Computed values

We ran r2SCAN meta-GGA on charge-compensated Ba-doped tetragonal ZrO2 (P42/nmc) with Ba on 6.25% of cation sites and vacancies on 3.12% of O sites (film constrained in plane to the (001) net of the polar phase, biaxially strained by 0%, own lowest-energy orientation, alloy modeled by one Zr30Ba2O62 SQS) (remark: the same calculation in r2SCAN+rVV10 missed its lab check; the tetragonal cell is distorted, and is tetragonal only on average; linear only in small fields) and found that its εr^S (static, mean) is 35.6, its mechanically clamped static dielectric constant in the film's thickness direction, with the fourfold axis in that direction is 28.3, its smallest principal component of the clamped static dielectric tensor is 28.0, its intermediate principal static dielectric constant at constant strain is 34.1 and its highest principal component of the static clamped-strain permittivity is 44.9. We ran HSE06 hybrid DFT on Sc/F co-substituted polar orthorhombic HfO2, Sc at 3.12% of the cation sublattice and F at 1.56% of the anion sublattice (fully relaxed, single Hf31ScO63F SQS) and found that its εr^S (static, mean) is 20.5, its low-frequency dielectric constant along [100], the long axis, at constant strain is 18.2, its static dielectric constant along b at fixed strain is 22.1 and its εcc(0) at fixed strain, c being the polar axis is 21.3. When the polar Pca2₁ phase of HfO2 with 6.25 cat.% Si ((111) film, εxx = εyy = -1%, single SQS cell (Hf30Si2O64)) is calculated with r2SCAN meta-GGA (remark: not checked against measurements; the polar phase is strongly distorted), the εr^S (static, mean) is 23.8, the static dielectric constant normal to the film at fixed strain is 23.5, the average high-frequency dielectric constant ε∞ is 4.60, the low-frequency dielectric constant along [100], the long axis, at constant strain is 18.4, the static dielectric constant along b at fixed strain is 26.1 and the εcc(0) at fixed strain, c being the polar axis is 26.8. When Hf0.5Zr0.5O2 (polar orthorhombic Pca2₁) doped with Sc on 12.5% of the cation sublattice and charge-balanced by vacancies on 3.12% of O sites ((111) film, εxx = εyy = -2%, single SQS cell (Hf14Zr14Sc4O62)) is calculated with r2SCAN meta-GGA (remark: not checked against measurements; the polar phase is strongly distorted), the εr^S (static, mean) is 32.5, the static dielectric constant normal to the film at fixed strain is 33.7, the average high-frequency dielectric constant ε∞ is 4.80, the low-frequency dielectric constant along [100], the long axis, at constant strain is 21.3, the static dielectric constant along b at fixed strain is 26.8 and the εcc(0) at fixed strain, c being the polar axis is 49.3. We ran DFT-LDA on SrSnO3 perovskite ((001) epilayer, biaxial strain -3%, SG I4/mcm, pseudocubic a ≤ b, single domain, T = 0 K, const. strain) (remark: not checked against measurements) and found that its mean static relative permittivity is 16.3, its out-of-plane static dielectric constant is 16.6, its static dielectric constant along a is 16.1, its εb(0) is 16.1 and its c-axis static κ is 16.6. We ran r2SCAN+rVV10 on charge-compensated Er-doped tetragonal ZrO2 (P42/nmc) with Er on 18.8% of cation sites and vacancies on 4.69% of O sites (fully relaxed, single Zr26Er6O61 SQS) (remark: this method missed its lab check; nearer to cubic than to tetragonal) and found that its εr^S (static, mean) is 32.4, its smallest principal component of the clamped static dielectric tensor is 30.2, its intermediate principal static dielectric constant at constant strain is 32.8 and its highest principal component of the static clamped-strain permittivity is 34.2. We ran HSE06 hybrid DFT on orthorhombic Pca2_1 HfO2:Al (6.25% of cation sites) with compensating vacancies on 1.56% and additional uncompensated vacancies on 3.12% of the O sites (fully relaxed, single Hf30Al2O61 SQS) (remark: not checked against measurements) and found that its εr^S (static, mean) is 21.0, its average high-frequency dielectric constant ε∞ is 4.62, its low-frequency dielectric constant along [100], the long axis, at constant strain is 18.5, its static dielectric constant along b at fixed strain is 22.5 and its εcc(0) at fixed strain, c being the polar axis is 22.0. When charge-compensated Lu-doped tetragonal Hf0.5Zr0.5O2 (P42/nmc) with Lu on 6.25% of cation sites and vacancies on 1.56% of O sites (film constrained in plane to the (111) net of the polar phase, biaxially strained by +2%, own lowest-energy orientation, alloy modeled by one Hf15Zr15Lu2O63 SQS) is calculated with DFT-LDA (remark: the same calculation in r2SCAN+rVV10 missed its lab check; the tetragonal cell is distorted, and is tetragonal only on average), the εr^S (static, mean) is 35.1, the clamped out-of-plane static dielectric constant, with the fourfold axis tilted about 55° from the normal is 24.8, the smallest principal component of the clamped static dielectric tensor is 21.2, the intermediate principal static dielectric constant at constant strain is 28.9 and the highest principal component of the static clamped-strain permittivity is 55.2. When rutile TiO2 with 2 Al_Ti and 2 H_i per 8-f.u. cell (most stable configuration found, fully relaxed cell, P1 symmetry, parent rutile axes a ≤ b, monodomain response at 0 K and fixed strain) is calculated with r2SCAN+rVV10 with PBEsol's Born charges and ε∞ (remark: this method missed its lab check; undoped rutile TiO2 comes out much too soft), the mean static relative permittivity is 52.4, the static dielectric constant along a is 39.4, the εb(0) is 46.7 and the c-axis static κ is 71.1. We ran r2SCAN+rVV10 with PBEsol's Born charges and ε∞ on the 4-formula-unit SrTiO3 perovskite supercell with 1 Zn substituted for Sr (stress-free, space group Pm, pseudocubic axes a ≤ b ≤ c, single domain at 0 K and fixed strain) (remark: this method missed its lab check; the cell is polar, so this may be a frozen ferroelectric's response; omits the quantum motion that keeps real SrTiO3 non-polar) and found that its mean static relative permittivity is 60.0, its static dielectric constant along a is 61.0, its εb(0) is 95.7 and its c-axis static κ is 23.4. When monoclinic HfO2, space group P21/c, doped with aluminum (12.5% of cation sites) and containing 3.12% compensating oxygen vacancies (fully relaxed, single Hf28Al4O62 SQS) is calculated with r2SCAN+rVV10, the εr^S (static, mean) is 17.2, the smallest principal component of the clamped static dielectric tensor is 14.2, the intermediate principal static dielectric constant at constant strain is 18.5 and the highest principal component of the static clamped-strain permittivity is 18.9. We ran r2SCAN+rVV10 with PBEsol's Born charges and ε∞ on rutile TiO2 with 1 Al for Ti and 1 interstitial H in 8 formula units (lowest arrangement found, (001) film at +2% biaxial strain, space group P1, the ideal rutile cell's axes a ≤ b, single domain at 0 K and fixed strain) (remark: this method missed its lab check; undoped rutile TiO2 comes out much too soft) and found that its mean static relative permittivity is 105, its out-of-plane static dielectric constant is 145, its static dielectric constant along a is 88.6, its εb(0) is 80.4 and its c-axis static κ is 145. When the tetragonal polymorph of ZrO2 (P42/nmc) with tin replacing 25% of the host cations (fully relaxed, single Zr24Sn8O64 SQS) is calculated with r2SCAN+rVV10 (remark: this method missed its lab check; the tetragonal cell is distorted, and is tetragonal only on average; linear only in small fields), the εr^S (static, mean) is 43.8, the smallest principal component of the clamped static dielectric tensor is 17.8, the intermediate principal static dielectric constant at constant strain is 47.4 and the highest principal component of the static clamped-strain permittivity is 66.2. We ran r2SCAN+rVV10 on monoclinic HfO2 of space group P21/c doped with La at a 6.25% cation-site fraction and F at a 3.12% anion-site fraction (fully relaxed, single Hf30La2O62F2 SQS) and found that its εr^S (static, mean) is 18.1, its smallest principal component of the clamped static dielectric tensor is 15.1, its intermediate principal static dielectric constant at constant strain is 18.6 and its highest principal component of the static clamped-strain permittivity is 20.5. When SrTiO3 (perovskite, 8 f.u.) with 1 In-for-Ti and 1 Ta-for-Ti substitutions (most stable configuration found, fully relaxed, P1 symmetry, pseudocubic a ≤ b ≤ c, clamped single-domain values at 0 K) is calculated with DFT (PBEsol) (remark: the same calculation in r2SCAN+rVV10 missed its lab check; a very soft mode makes the permittivity uncertain along one axis; functionals give different space groups; the cell is polar, so this may be a frozen ferroelectric's response; omits the quantum motion that keeps real SrTiO3 non-polar), the mean static relative permittivity is 156, the static dielectric constant along a is 224, the εb(0) is 187 and the c-axis static κ is 56.0. We ran r2SCAN meta-GGA on polar orthorhombic (Pca21) ZrO2 with In on 6.25% of the cation sites and Ta on 6.25% of the cation sites (stress-free, one quasi-random Zr28In2Ta2O64 cell) and found that its εr^S (static, mean) is 25.9, its low-frequency dielectric constant along [100], the long axis, at constant strain is 21.8, its static dielectric constant along b at fixed strain is 28.2 and its εcc(0) at fixed strain, c being the polar axis is 27.7. We ran r2SCAN meta-GGA on the tetragonal polymorph of HfO2 (P42/nmc) with tin replacing 6.25% of the host cations (film constrained in plane to the (111) net of the polar phase, biaxially strained by 0%, own lowest-energy orientation, alloy modeled by one Hf30Sn2O64 SQS) (remark: the same calculation in r2SCAN+rVV10 missed its lab check; the tetragonal cell is distorted, and is tetragonal only on average) and found that its εr^S (static, mean) is 53.4, its clamped out-of-plane static dielectric constant, with the fourfold axis tilted about 55° from the normal is 49.8, its smallest principal component of the clamped static dielectric tensor is 17.2, its intermediate principal static dielectric constant at constant strain is 63.5 and its highest principal component of the static clamped-strain permittivity is 79.4. When monoclinic (P21/c) ZrO2 with Ga on 6.25% of the cation sites and compensating vacancies on 1.56% of the O sites (clamped to the polar phase's (001) plane at +2% biaxial strain, in its own lowest orientation, one quasi-random Zr30Ga2O63 cell) is calculated with DFT (PBEsol) (remark: not checked against measurements), the εr^S (static, mean) is 20.3, the static out-of-plane κ at fixed strain, long and twofold axes in the film plane is 22.7, the average high-frequency dielectric constant ε∞ is 5.21, the smallest principal component of the clamped static dielectric tensor is 17.3, the intermediate principal static dielectric constant at constant strain is 20.6 and the highest principal component of the static clamped-strain permittivity is 22.8. We ran DFT-LDA on the tetragonal polymorph of HfO2 (P42/nmc) with cerium replacing 12.5% of the host cations (fully relaxed, single Hf28Ce4O64 SQS) (remark: the same calculation in r2SCAN+rVV10 missed its lab check; the tetragonal cell is distorted, and is tetragonal only on average) and found that its εr^S (static, mean) is 26.8, its smallest principal component of the clamped static dielectric tensor is 23.8, its intermediate principal static dielectric constant at constant strain is 27.7 and its highest principal component of the static clamped-strain permittivity is 28.9. When ZrO2 (polar orthorhombic Pca2₁) doped with Mg on 9.38% of the cation sublattice and charge-balanced by vacancies on 4.69% of O sites (fully relaxed, single Zr29Mg3O61 SQS) is calculated with HSE06 hybrid DFT (remark: a more distorted form of the stress-free polar phase is lower), the εr^S (static, mean) is 26.5, the low-frequency dielectric constant along [100], the long axis, at constant strain is 20.7, the static dielectric constant along b at fixed strain is 25.3 and the εcc(0) at fixed strain, c being the polar axis is 33.4. We ran DFT (PBEsol) on polar orthorhombic (Pca21) HfO2 with Y on 12.5% of the cation sites and compensating vacancies on 3.12% of the O sites, with the dopants clustered on neighbouring sites (stress-free, Hf28Y4O62 cell) and found that its εr^S (static, mean) is 26.0, its low-frequency dielectric constant along [100], the long axis, at constant strain is 21.7, its static dielectric constant along b at fixed strain is 25.2 and its εcc(0) at fixed strain, c being the polar axis is 31.1. When P21/c-phase ZrO2 with 6.25% of cation sites La, 3.12% of cation sites Ge and 1.56% of O sites vacant to compensate charge (fully relaxed, single Zr29La2GeO63 SQS) is calculated with DFT (PBEsol), the εr^S (static, mean) is 21.4, the smallest principal component of the clamped static dielectric tensor is 17.8, the intermediate principal static dielectric constant at constant strain is 22.1 and the highest principal component of the static clamped-strain permittivity is 24.2. When ZrO2 (polar orthorhombic Pca2₁) doped with La on 6.25% of the cation sublattice and charge-balanced by vacancies on 1.56% of O sites ((001) film, εxx = εyy = -1%, single SQS cell (Zr30La2O63)) is calculated with DFT-LDA (remark: not checked against measurements), the εr^S (static, mean) is 25.3, the static dielectric constant normal to the film at fixed strain is 28.5, the average high-frequency dielectric constant ε∞ is 5.46, the low-frequency dielectric constant along [100], the long axis, at constant strain is 21.3, the static dielectric constant along b at fixed strain is 26.1 and the εcc(0) at fixed strain, c being the polar axis is 28.5. We ran DFT-LDA on monoclinic ZrO2 of space group P21/c doped with Gd at a 3.12% cation-site fraction and F at a 1.56% anion-site fraction (fully relaxed, single Zr31GdO63F SQS) and found that its εr^S (static, mean) is 19.3, its smallest principal component of the clamped static dielectric tensor is 15.9, its intermediate principal static dielectric constant at constant strain is 20.2 and its highest principal component of the static clamped-strain permittivity is 21.9.